DFT results

MS0 gives CuAl$_{2}$O$_{4}$ (copper aluminate) (I4$_{1}$/amd, no. 141) an average DOS within approximately ±0.4 eV of the Fermi level of 0.423 states/eV per atom, a spin polarisation near the Fermi level of -98.61 % and a largest atomic spin magnetic moment of 0.688 Bohr magnetons. HSEsol gives the (111) surface of L12 PtNi3 (Pm-3m) (8.3 Å film) a computed E$_{gap}$ of 0.0 eV. DFT-HSE06 predicts that a (001)-oriented surface of BaNiGe (Cmce, no. 64) (11.6 Å slab) (remark: doubtful: this k-mesh is coarse for a metal) has a vacuum work function of 3.8 eV. DFT-r2SCAN gives ZrFeCoGa (F-43m) an average DOS within approximately ±0.4 eV of the Fermi level of 0.265 states/eV per atom. HSE12s gives a (11$\bar{2}$0)-oriented surface of AuIn$_{4}$Sb (R$\bar{3}$m, no. 166) (4.6 Å slab) (remark: doubtful) an average DOS within approximately ±0.2 eV of the Fermi level of 0.366 states/eV per atom. WC gives ordered Ta$_{0.875}$Nb$_{0.125}$C (P2/m, no. 10) an average DOS within approximately ±0.4 eV of the Fermi level of 0.311 states/eV per atom. PBE0 gives RbMnI$_{3}$ (P6$_{3}$/mmc, no. 194) a computed maximum bandgap in the neighbourhood of the Fermi energy of 4.500 eV, a computed energy gap between occupied and unoccupied states of 4.500 eV and a largest atomic spin magnetic moment of 4.523 Bohr magnetons. DFT-PBEsol gives a (10$\bar{1}$0)-oriented surface of TiTa$_{6}$Nb$_{2}$ (P$\bar{3}$m1, no. 164) (8.0 Å slab) a surface energy γ of 2.8 J m⁻². DFT-PBEsol predicts that a (11$\bar{2}$0)-oriented surface of PbTe (lead telluride) (P6$_{3}$/mmc, no. 194) (11.2 Å slab) has a surface energy γ of 0.4 J m⁻². SCAN+rVV10 predicts that arsenic at the oxygen position (next to 4 Al) in calcium titanate-type magnesium aluminate (substituted fraction x = 1/40) (remark: doubtful: it includes the strain energy of another functional's geometry) has a substitution energy E$_{sub}$ of 11.6 eV. DFT-r2SCAN gives a neutral germanium vacancy (site 4 of 4) in SnGe$_{4}$Se$_{4}$Te (Cm, no. 8) (cell size N$_{atoms}$ = 30) a computed maximum bandgap in the neighbourhood of the Fermi energy of 0.268 eV and a computed energy gap between occupied and unoccupied states of 0.000 eV. DFT-r2SCAN predicts that a (101)-oriented surface of Ca$_{2}$MgCu$_{4}$ (I4/mcm, no. 140) (15.0 Å slab) has a surface energy γ of 0.9 J m⁻². DFT-HSE06 gives the (100) surface of LaZrTe3 (C2/m) (12.6 Å film) an average DOS within approximately ±0.2 eV of the Fermi level of 0.549 states/eV per atom. BLYP predicts that YScC$_{3}$N$_{6}$ (Cm, no. 8) has a m$_{e}$* of 0.96 m_0. DFT-r2SCAN predicts that vanadium at the tin position in Ag$_{2}$FeSnSe$_{4}$ (Pmn2$_{1}$, no. 31) (substituted fraction x = 1/4) has a cell parameter a of 8.148 angstrom, a b-axis lattice constant of 7.318 angstrom, a unit-cell edge length c of 6.936 angstrom, an average nearest-neighbor distance at the 4-coordinate dopant site of 2.379 angstrom and a relative change in volume per atom of -1.754 %. DFT-r2SCAN gives V$_{2}$AlN (P6$_{3}$/mmc, no. 194) a computed E$_{gap}$ of 0.0 eV. DFT-HSE06 gives a (001)-oriented surface of FeAl (iron monoaluminide) (Imma, no. 74) (12.2 Å slab) a vacuum work function of 4.4 eV. DFT (LDA) gives Ni$_{2}$Sn$_{3}$ (R$\bar{3}$c, no. 167) (remark: doubtful: the cell is unstable against strain in DFT) an elastic modulus C$_{44}$ of 57.06 GPa and a Poisson's ratio ν$_{H}$ in the Hill approximation of 0.426. DD-r2SCANH gives a neutral sulfur vacancy (site 2 of 3) in Ca$_{6}$S$_{5}$ (C2/m, no. 12) (cell size N$_{atoms}$ = 33) a computed maximum bandgap in the neighbourhood of the Fermi energy of 2.041 eV and a computed energy gap between occupied and unoccupied states of 1.047 eV. r2SCAN+rVV10 gives the (10-10) surface of Pd2NiTe6 (P-31m) (6.0 Å film) an average DOS within approximately ±0.2 eV of the Fermi level of 0.512 states/eV per atom. SCAN+rVV10 gives a neutral Ta vacancy in TaRu3 (C2/m) (32-atom cell) an average DOS within approximately ±0.4 eV of the Fermi level of 1.069 states/eV per atom. mBEEF predicts that the (101) surface of Sc5Pt4Zn (P4/mmm) (13.0 Å film) has a vacuum work function of 3.9 eV. DFT-PBEsol predicts that AgLiCdSiSe2S2 (P1) has a median optical transition energy E$_{med}$ of 5.229 eV and a ΔE$_{mix}$ vs. I$\bar{4}$ AgLiCdSiS$_{4}$ and I$\bar{4}$ AgLiCdSiSe$_{4}$ of 0.920 meV/atom. DFT-r2SCAN gives a (010)-oriented surface of NaC (sodium carbide) (Immm, no. 71) (13.5 Å slab) a computed E$_{gap}$ of 3.4 eV. DFT-HSE06 predicts that a (010)-oriented surface of K$_{2}$PbSn$_{2}$Se$_{4}$ (C2/m, no. 12) (8.3 Å slab) has a mean distance to the closest neighbouring atom of 2.751 angstrom, a z$_{max}$ − z$_{min}$ of the slab's atomic positions of 8.255 angstrom and a minimum nearest-neighbour distance of 2.542 angstrom. DFT-PBEsol predicts that AuInBi (P3m1, no. 156) (remark: without LO-TO splitting) has a highest optical phonon frequency at Γ of 131 cm^-1. DFT-HSE06 gives ordered Mg$_{0.25}$Hg$_{0.75}$Te (I$\bar{4}$2m, no. 121) a computed maximum bandgap in the neighbourhood of the Fermi energy of 0.753 eV and a computed energy gap between occupied and unoccupied states of 0.753 eV. DFT-r2SCAN predicts that MgBe$_{2}$N$_{2}$ (P$\bar{3}$m1, no. 164) has a computed maximum bandgap in the neighbourhood of the Fermi energy of 4.789 eV and a computed energy gap between occupied and unoccupied states of 4.789 eV. DFT-PBEsol predicts that a (0001)-oriented film of Fe$_{7}$Ni$_{2}$ (~7 Å thick ({111} of the parent cubic lattice), outermost Fe replaced by Mn) has a computed E$_{gap}$ of 0.0 eV. SevenNet-l3i5 (machine-learned potential) gives sulfur at the oxygen position (site 3 of 6) in α-CuI$_{2}$O$_{6}$ (substituted fraction x = 1/24) a substitution energy E$_{sub}$ of 1.8 eV. DFT-HSE06 predicts that a neutral silver vacancy in Rb$_{2}$AgCoCl$_{6}$ (Fm$\bar{3}$m, no. 225) (cell size N$_{atoms}$ = 40) (remark: doubtful: the run may have ended in a false, metastable or unconverged electronic or spin state) has a computed energy gap between occupied and unoccupied states of 0.000 eV, a net spin magnetization integrated over the cell of 11 Bohr magnetons and a largest atomic spin magnetic moment of 3.013 Bohr magnetons. DFT-r2SCAN gives GaAlSSe2 (Cc) a Debye temperature (elastic) of 279.6 K.